DFT results

Q: What does r2SCAN give for Fe4Al3Si (I4/mmm, No. 139)?
A: The bulk modulus B is 103 GPa.